DFT results

Q: What does r2SCAN+rVV10 give for hydroxylated monoclinic HfO2 (001) slab, 7.6 bridging OH per nm², 7.6 OH per nm² replaced by Cl (1.05 nm² slab cell) (remark: from a provisional projection)?
A: The avg. ICOHP (Hf–O back bonds, intact), before modification, surface Hf binding 2 added Cl is -4.33 eV and the back-bond strength as mean ICOHP after modification, intact Hf–O bonds of surface Hf bonded to 2 added Cl is -5.05 eV.

Q: What does r2SCAN+rVV10 give for an initially bare amorphous Al2O3 slab with 2.7 O/nm² removed and 2 F added in place of each (1.11 nm² slab cell) (remark: a rebuilt layer, which a real surface needn't reach; from a provisional projection; one patch of a glass that a learned potential made; the slab may be too thin)?
A: The avg. ICOHP (Al–O back bonds, intact), before modification, surface Al binding 1 added F is -5.61 eV and the back-bond strength as mean ICOHP after modification, intact Al–O bonds of surface Al bonded to 1 added F is -5.49 eV.

Task: estimate the r2SCAN+rVV10 result for initially clean MgO(100) with 5.7 adsorbed HF molecules per nm² (1.41 nm² slab cell) (remark: a rebuilt layer, which a real surface needn't reach; from a provisional projection).
Answer: mean pre-modification ICOHP of the unbroken back bonds to O for a lifted surface Mg atom that binds 2 added F -1.41 eV and mean ICOHP per surviving Mg–O back bond on the modified surface (lifted surface Mg bonded to 2 of the added F atoms) -1.57 eV

Task: estimate the r2SCAN+rVV10 result for rearranged clean β-Ga2O3(010) + 7.3 H(ads) per nm² (1.37 nm² slab cell) (remark: a rebuilt layer, which a real surface needn't reach; from a provisional projection).
Answer: avg. ICOHP (Ga–O back bonds, intact), before modification, surface Ga binding 1 added H -5.19 eV and back-bond strength as mean ICOHP after modification, intact Ga–O bonds of surface Ga bonded to 1 added H -4.98 eV

Task: estimate the r2SCAN+rVV10 result for restructured a-InGaZnO4 with OH groups after adsorption of 0.9 HF molecules per nm² (1.16 nm² slab cell) (remark: from a provisional projection; one patch of a glass that a learned potential made).
Answer: avg. ICOHP (Ga–O back bonds, intact), before modification, surface Ga binding 1 added F -5.90 eV and back-bond strength as mean ICOHP after modification, intact Ga–O bonds of surface Ga bonded to 1 added F -4.97 eV

Q: What does r2SCAN+rVV10 give for hydroxylated anatase TiO2 (001) slab, 4.7 terminal OH per nm², 3.1 OH per nm² replaced by Br (1.28 nm² slab cell) (remark: from a provisional projection)?
A: The avg. ICOHP (Ti–O back bonds, intact), before modification, surface Ti binding 1 added Br is -4.58 eV and the back-bond strength as mean ICOHP after modification, intact Ti–O bonds of surface Ti bonded to 1 added Br is -4.65 eV.

Task: estimate the r2SCAN+rVV10 result for the F-terminated α-cristobalite SiO2(101) surface (4.9 F/nm²) after adsorption of 4.9 HF molecules per nm² (1.63 nm² slab cell) (remark: a rebuilt layer, which a real surface needn't reach; from a provisional projection).
Answer: avg. ICOHP (Si–O back bonds, intact), before modification, surface Si binding 1 added F -9.08 eV and back-bond strength as mean ICOHP after modification, intact Si–O bonds of surface Si bonded to 1 added F -9.27 eV

Q: What does r2SCAN+rVV10 give for H/ZnO(10-10) (wurtzite, 17.9 H nm⁻² on the clean surface) (1.34 nm² slab cell) (remark: a rebuilt layer, which a real surface needn't reach; from a provisional projection)?
A: The avg. ICOHP (Zn–O back bonds, intact), before modification, surface Zn binding 1 added H is -2.20 eV and the back-bond strength as mean ICOHP after modification, intact Zn–O bonds of surface Zn bonded to 1 added H is -1.97 eV.